r2SCAN+rVV10 run on amorphous HfSiO4, reaction Hf-O + H2 → Hf-H + H-O of one molecule with one Hf-O bond, at one 2.1 Å bond picked for a low transition state, with the attacked Hf bonded to 5 O, and the leaving O to 3 Hf at angles of 97° and 108° to the bond, at the transition state (remark: a learned potential made the glass; the attacked bond doesn't fully break) finished: d(Hf–O) between the attacked and leaving atoms = 2.44 Å, Hf(attacked)–H(attacking, from the molecule) distance = 1.94 Å, d(H_attacking–H_transferred) = 1.28 Å, interatomic distance between the departing O and the migrating H = 1.06 Å
r2SCAN+rVV10 run on HfO2 glass, reaction Hf-O + HCl → Hf-Cl + H-O of one molecule with one Hf-O bond, at one 2.12 Å bond picked as typical, with the attacked Hf bonded to 7 O, and the leaving O to 4 Hf at angles of 97°, 103° and 104° to the bond, in the product (remark: a learned potential made the glass; other bonds change too; the molecule falls apart with no barrier; the attacked bond doesn't fully break) finished: d(Hf–O) between the attacked and leaving atoms = 2.30 Å, internuclear distance r between the attacked hafnium and the chlorine of the attacking molecule = 2.49 Å, Cl(molecule)–H(transferred) distance = 3.00 Å, interatomic distance between the departing O and the migrating H = 1.03 Å